Calculated properties

We ran ωB97M-V//ωB97X-D3(BJ) on gaseous GaH3(NH3) (name: amminetrihydridogallium) (remark: not checked against measurements; the ion is at best metastable; a dipole-bound anion wouldn't show in this basis) and found that its adiabatic electron affinity (the anion is in loosely held pieces) is -0.34 eV. When a Zn atom (bonded to 4 O; 3.69 Å from the defect) at interstitial H (charge -1; as a hydroxyl; nearest metals Zn at 2.3 Å, Zn at 2.4 Å, In at 2.5 Å, Zn at 2.8 Å and Zn at 3.1 Å) in amorphous InGaZnO_x (In/Ga/Zn molar ratio 1/1/2) is calculated with HSE06 on r2SCAN geometries (remark: such values missed their lab check; a learned potential made the glass; metals trap two of the electrons, and in HSE06 such forms are almost never as stable as charge +1), the quadrupole coupling C_Q of ⁶⁷Zn is 13.9 MHz. When 2H-MoS2 (P63/mmc) with Nb on 12.5% of the Mo sites (2.3×10²¹ cm⁻³) (bulk layered crystal, periodic array of neutral dopants, at the undoped r2SCAN+rVV10 lattice, no spin-orbit coupling) is calculated with LAK on r2SCAN+rVV10 geometries (remark: not checked against measurements), the dopant scattering potential for holes (rms matrix element times cell volume, between states 1.14 Å⁻¹ apart and 0.90 eV from the band edge) is 67 eV Å³. When an extra Sr atom in organosilicate glass (SiCOH) with CH2 as a quarter of its bridges (charge 0, mean over cells' lowest sites) is calculated with HSE06 on r2SCAN geometries (remark: not checked against measurements; the glass is a bond-switching model), the solution energy (against a free Sr atom) is -1.25 eV. We ran RPBE//r2SCAN+rVV10 on the reaction Fe(acac)2* + Hacac(g) → Fe(acac)3* + H* (on O) at a top Fe atom (originally bonded to 5 O) on bare α-Fe2O3(01-12) (1.35 nm² cell) (remark: not checked against measurements; a state may be metastable; crowded by its periodic images) and found that its reaction energy of the ligand's uptake is 0.10 eV. We ran harmonic transition-state theory on rev-vdW-DF2 on the surface reaction AlH(N(CH₃)₃)(ads) → AlH(ads) + N(CH₃)₃(ads) on Mo(110) (remark: this method missed its lab check on barriers) and found that its log10 of the forward rate constant in s⁻¹ (200 °C) is 1.0, its log10 of the forward rate constant in s⁻¹ (300 °C) is 3.1, its log10 of the forward rate constant in s⁻¹ (400 °C) is 4.6 and its log10 of the backward rate constant in s⁻¹ (300 °C, per site at unit coverages) is 6.3. We ran r2SCAN+rVV10 on a free-standing β-Ga₂O₃ (100) slab (C2/m phase) with 6 cation layers (indexed on a 12.2 × 3.0 × 5.8 Å cell, 2×1 cell, with 1 × (O replaced by 2 Cl) on each face per 35 Å² cell) (remark: not checked against measurements) and found that its surface stress along the cell's 6.08 Å edge (positive if tensile) is -0.59 N/m, its surface stress perpendicular to the cell's 6.08 Å edge (positive if tensile) is -1.23 N/m and its magnitude of the shear surface stress along the cell's 6.08 Å edge is 0.00 N/m. We ran B2GP-PLYP-D3(BJ)//ωB97X-D3(BJ) on the gas-phase dissociative electron attachment e⁻ + SiMe → Si⁻ + CH3 (remark: not checked against measurements) and found that its thermochemical threshold energy at 0 K is 1.64 eV. When a single gas-phase pair of neutral Ne and V atoms (unrestricted formalism, lowest electronic state obtained) is calculated with scalar-relativistic Hartree-Fock (remark: unlike r2SCAN's), the net number of unpaired spins (0.6 Å apart) is 3, the net number of unpaired spins (0.7 Å apart) is 3, the net number of unpaired spins (0.8 Å apart) is 3, the net number of unpaired spins (0.9 Å apart) is 5, the net number of unpaired spins (1 Å apart) is 3 and the net number of unpaired spins (1.3 Å apart) is 3. When hydrogen interstitial (H_i) in a-InGaZnO₄ quenched at a rate of 270 K/ps (realization no. 5 of the 168-atom cell) is calculated with HSE06 + transition-state theory with r2SCAN prefactors (remark: a learned potential made the glass; the activation energy is too high, to judge by measurements; the highest saddle's energy is only estimated), the log10 of the defect's diffusivity in cm²/s (at 100 °C, Fermi level at the conduction band minimum, with trapping at charge -1) is -15.1, the log10 of the defect's diffusivity in cm²/s (at 200 °C, Fermi level at the conduction band minimum, with trapping at charge -1) is -12.2, the log10 of the defect's diffusivity in cm²/s (at 300 °C, Fermi level at the conduction band minimum, with trapping at charge -1) is -10.3 and the log10 of the defect's diffusivity in cm²/s (at 400 °C, Fermi level at the conduction band minimum, with trapping at charge -1) is -9.0. When Ta(CH₃)Cl₂ adsorbate on Al₃Ta(110), Al-terminated is calculated with RPBE//rev-vdW-DF2 (remark: the same calculation in rev-vdW-DF2 missed its lab check), the formation energy (against Ta(s), CH4(g), HCl(g) and H2(g)) is -1.13 eV. When P on Si's site in Si2N2O [Cmc21] (charge -2, spin 1/2, about C1 symmetry, nucleus: N with 2 Si at 1.72 Å and 1 P at 1.76 Å, 1.76 Å from the atom with the most spin) is calculated with HSE06 (remark: this charge is never the stable one), the isotropic ¹⁴N hyperfine coupling a is 1.28 MHz, the axial ¹⁴N hyperfine coupling b (A∥ = a + 2b) is 2.67 MHz, the quadrupole coupling eQVzz/h of ¹⁴N is -2.73 MHz, the field-gradient asymmetry η is 0.47, the net spin on the atom (in its Voronoi cell) is 0.060 electrons and the net s spin on the atom (in its PAW sphere) is 0.001 electrons. We ran harmonic transition-state theory on RPBE//rev-vdW-DF2 on the bond-breaking step that turns adsorbed SiHCH₃ into adsorbed SiCH₃ plus hydrogen adatom on Ni/Si-terminated NiSi(111) (remark: the surface itself rearranges; the saddle is mainly another motion than the bond's breaking) and found that its log10 of the forward rate constant in s⁻¹ (200 °C) is 9.7, its log10 of the forward rate constant in s⁻¹ (300 °C) is 10.3, its log10 of the forward rate constant in s⁻¹ (400 °C) is 10.7 and its log10 of the backward rate constant in s⁻¹ (300 °C, per site at unit coverages) is 2.7. When a T-phase (P42/nmc) HfO₂ (101) film with 6 layers of metal ions and vacuum on both sides (indices referred to a 3.6 × 3.6 × 5.2 Å cell, clean surfaces, 2 Sm substituting for Hf and 1 O vacancy per 45 Å² surface cell, dopants in the second cation layer from the surface) is calculated with PBEsol on r2SCAN+rVV10 geometries (remark: not checked against measurements; the doped film is only metastable), the solution energy (taking up bixbyite Sm2O3 and giving off monoclinic HfO2) is -0.677 eV per Sm and the change on doping in the vacuum-level step (face near the dopants minus far face) is -1.20 eV. When a (111) superlattice of perovskite SrTiO3 and SrHfO3 (3 and 1 cation planes in turn, stress-free, space group P-1) is calculated with r2SCAN+rVV10 (remark: not checked against measurements), the largest displacement of O from its ideal site is 0.30 Å. When the reaction Cl* + H* → HCl(g) (recombinative desorption) at the two atoms of the upper terrace's last dimer (Si-Cl and Si-H) on (001)-oriented silicon with an otherwise bare 2×1 surface and rebonded SB step edges (4.73 nm² surface cell) is calculated with HSE06-D3(BJ)//r2SCAN+rVV10 (remark: not checked against measurements; a structure isn't fully relaxed; its electronic state is in doubt; the steps were kept buckled, though a level form with spins is lower in some methods), the reaction energy (to the adsorbed products, before desorption) is 2.66 eV. When one Li atom on free-standing monolayer 1H-WS2 with O in place of one S of the upper face (where it lands from above) is calculated with r2SCAN+rVV10 (remark: the spin state depends on the k-mesh), the Hirshfeld moment of Li is 0.00 μB and the net spin moment is 1 μB. When the etch step SF6(g) → 3 F (each on 1 W) + SF3 (near the surface, with no covalent bond to it), where the SF3 is held as a cation (SF6 breaking its S-F bond) on bare WC(0001), ending in W (0.88 nm² surface cell) is calculated with RPBE//r2SCAN+rVV10 (remark: not checked against measurements), the activation barrier (from the adsorbed state) is 0.37 eV, the transition-state energy (relative to the separated reactants) is 0.54 eV, the reverse barrier is 3.74 eV and the overall barrier (largest rise from any state to a later one) is 0.54 eV. When a surface Hf atom (bonded to 7 O, and to O of the adsorbate; 2.5 Å below the adsorbate-free surface's top heavy atom) beside intact adsorbed Si(OEt)4 on amorphous HfO2 with 6.7 OH per nm² (coverage 0.84 per nm²) is calculated with HSE06 ΔSCF on r2SCAN+rVV10 geometries (remark: its lab check passed, but had no case like this; one small patch, and a learned potential made the glass; its calibration, in a metal, may not carry over; a bond of the surface opens; less sure for a transition metal in a compound), the core-level Hf 4f7/2 binding energy (from the vacuum level of the adsorbate-free surface, calibrated to one measured line) is 21.11 eV. When gaseous Sn(CF3) (name: (trifluoromethyl)tin) is calculated with ωB97M-V//ωB97X-D3(BJ), the Sn 5p share of the orbital emptied by vertical ionization is 93 %, the share of the orbital emptied by vertical ionization that lies outside the free atoms' occupied shells is 4 % and the root-mean-square radius of the orbital emptied by vertical ionization is 1.8 Å. We ran r2SCAN ΔSCF on r2SCAN+rVV10 geometries on an In atom (in CH3In; bonded to C, and to 4 W of the surface) of reacted InMe3 (split into CH3In (on W) and 2 × CH3 (on W)) on pristine W(110) (at a coverage of 0.88/nm²) (remark: not checked against measurements; other products may be lower) and found that its core-level In 3d5/2 binding-energy shift (relative to In bonded to 3 C in gaseous InMe3, after adding the adsorbate-free surface's work function) is -2.15 eV, its initial-state part of the In 3d5/2 shift (relative to In bonded to 3 C in gaseous InMe3, after adding the adsorbate-free surface's work function) is 1.17 eV and its final-state (screening) part of the In 3d5/2 shift (relative to In bonded to 3 C in gaseous InMe3, after adding the adsorbate-free surface's work function) is -3.32 eV. When a surface Si atom (bonded to H, Si and Ge, and to F of the adsorbate; level with the adsorbate-free surface's top heavy atom) beside reacted NF3 (split into F2N (on Ge) and F (on Si)) on (2×1)-reconstructed Si₀.₅Ge₀.₅(100) with each dimer atom capped by a single H (at a coverage of 0.82/nm²) is calculated with PBEsol ΔSCF on r2SCAN+rVV10 geometries (remark: one random arrangement of the alloy; other products may be lower), the core-level Si 2p3/2 binding energy (from the vacuum level of the adsorbate-free surface, calibrated to one measured line) is 105.24 eV and the core-level Si 2p3/2 binding-energy shift (relative to the substrate's own line) is 1.15 eV. When a surface N atom (bonded to 3 H; 2.8 Å above the adsorbate-free surface's top heavy atom) beside reacted HF (split into F (on Al) and H (on N)) on AlN(0001) surface with 3/4 of the topmost Al atoms terminated by NH₂ and the remaining 1/4 by NH₃ (at a coverage of 1.00/nm²) is calculated with r2SCAN ΔSCF on r2SCAN+rVV10 geometries (remark: its lab check passed, but had no case like this; the slab has an unscreened polarization field; other products may be lower), the final-state (screening) part of the N 1s shift (relative to the substrate's own line) is 2.27 eV. When aqueous Si–O scission in a Si(OSiH₃)F₂-OSiH₃ cluster used to model SiO₂ (H2O as the attacking species, ethylenediamine as the promoter) (with 3 extra explicit water molecules and 1 M etchant, via an associative route other than the lowest route identified) is calculated with ωB97M-V/SMD//B3LYP-D4 (remark: this method missed its lab check), the Gibbs energy barrier at 25 °C (largest rise from the reactants or any minimum reached first) is 51.3 kJ/mol. We ran r2SCAN+rVV10 on a Pca2_1 Hf₀.₅Zr₀.₅O₂ (111) slab in vacuum (8 cation layers) (polar c axis, layer-by-layer Hf/Zr ordering, OH⁻ and H⁺ adsorbed on the positive and negative faces respectively, each at 1 per 45 Å²) (remark: not checked against measurements) and found that its change from the bulk in the spacing between cation layers 7 and 8 (counted from the polarization's positive face) is -0.4 %. We ran rev-vdW-DF2 on r2SCAN+rVV10 geometries on the reaction Hf-O + NH3 → Hf-NH2 + H-O of one molecule with one Hf-O bond in HfSiO₄ glass (a single typical 2.16 Å bond between the attacked Hf (bound to 7 O) and the leaving O (bound to 3 Hf, angles to the bond 90° and 147°)) (remark: barely checked against measurements; a learned potential made the glass; other bonds change too; probably about 0.2 eV too low, to judge by coupled cluster on molecules; the search is unsure in glasses with a metal; the attacked bond doesn't fully break) and found that its transition-state energy (relative to the free gas and the empty glass) is 1.30 eV. When a Zn atom (bonded to 4 O; 3.29 Å from the defect) at interstitial H (charge +1; as a hydroxyl; nearest metals Zn at 2.3 Å, Ga at 2.4 Å, Ga at 2.7 Å, Zn at 2.8 Å and Zn at 3.2 Å) in amorphous InGaZnO_x (In/Ga/Zn molar ratio 1/1/4) is calculated with r2SCAN (remark: such values missed their lab check; a learned potential made the glass; includes a lasting rearrangement of the glass), the quadrupole coupling C_Q of ⁶⁷Zn is 39.5 MHz and the field-gradient asymmetry η is 0.26. When substitutional Fe on the In site in InN is calculated with DD-RSH-CAM, the distance from the Fe atom to its nearest neighbour, N (charge 0) is 2.00 Å and the displacement of the Fe atom from the lattice site (charge 0) is 0.01 Å. We ran PBE0-D3(BJ)/SMD//B3LYP-D4 on Si-N acid hydrolysis in SiH₃-NHSiH₃ (cluster model of H-rich nitride or polysilazane, etchant: H₃O⁺, solvent: water) (associative pathway, 3 additional explicit waters, etchant concentration 1 mol/L) (remark: this method missed its lab check; rough, as its top isn't a saddle; ωB97M-V's Si-N barriers are far below those from measured etch rates) and found that its Gibbs energy barrier at 25 °C (largest rise from the reactants or any minimum reached first) is 38.2 kJ/mol and its log10 of the Eyring rate per bond in s⁻¹ (25 °C, 1 mol/L of etchant) is 6.1. When an O atom (bonded to 1 In, 1 Ga and 1 Zn at 1.87 to 2.05 Å) in amorphous InGaZnO_x (In/Ga/Zn molar ratio 1/3/2) (non-defective cell, melt-quench realization 7) is calculated with HSE06 on r2SCAN geometries (remark: such values missed their lab check; a learned potential made the glass), the quadrupole coupling C_Q of ¹⁷O is 3.73 MHz. We ran r2SCAN+rVV10 on atomic O adsorbed on bare TiN(100) (coverage 0.86 per nm²) (remark: a bond of the surface opens) and found that its deformation energy of the surface is 1.70 eV, its interaction energy of the deformed adsorbate and surface is -7.85 eV, its nonlocal dispersion term of the adsorption energy is -0.03 eV, its zero-point energy change on adsorption is 0.07 eV and its highest harmonic wavenumber of the adsorbate is 975 cm-1. When GaN, layered hexagonal, buckling suppressed by constraint, cation-site dopants Ca (8.33%) and Ti (8.33%) (stress-free, Ga₄₀Ca₄Ti₄N₄₈ SQS supercell, one configuration) is calculated with LDA (remark: not checked against measurements), the energy relative to the wurtzite phase is 333.7 meV per formula unit.